First-principles data

* As dangling bond with one As, one Ga and one In back-bond near the Al2O3/As-terminated In0.5Ga0.5As(001) interface, 1.4 Å into the In0.5Ga0.5As from interface 2, the lower As-terminated (001) face of In0.5Ga0.5As against Al2O3, total charge 0, reaction: among the atoms of As-Cl + H2O, a step that breaks As-Cl, Al-O, Al-O and O-H and forms As-O, O-H, O-Al, Al-Cl and Al-O: RPBE (remark: one path at one site in one model; a more direct path may be much lower; an end point may not be fully relaxed; more than one step, with one saddle converged; the path dips below its start; not checked against measurements) forward barrier 1.87 eV
* regular Si–O bond near the a-SiO2/β-Ga2O3(-201) interface, 1.7 Å into the amorphous SiO2 from interface 1, total charge 0, reaction: Si-O + a free H atom → Si• + H-O: LC-ωPBE (remark: one path at one site in one model; the bonds that change differ from those named; an end point may not be fully relaxed; a higher saddle may be missing; more than one step, with one saddle converged; the path dips below its start; the reactants have a lower arrangement; not checked against measurements) forward barrier 1.04 eV
* O vacancy near the interface of m-HfO2(001) on a-SiO2, 6.0 Å into the amorphous SiO2 from interface 1, total charge 0, reaction: Si-Si + NH3 → Si-NH2 + H-Si: RPBE (remark: one path at one site in one model; not checked against measurements) forward barrier 1.88 eV, reverse barrier 2.04 eV, reaction energy (final less initial state) -0.16 eV
* Si dangling bond back-bonded to two C and one O near the SiO2/3C-SiC(001) interface, 0.8 Å into the 3C-SiC from interface 2, total charge 0, reaction: Si• + H2 → Si-H + H: r2SCAN meta-GGA (remark: one path at one site in one model; the same calculation in HSE06 missed its lab check) forward barrier 1.27 eV, reverse barrier 0.05 eV, reaction energy (final less initial state) 1.22 eV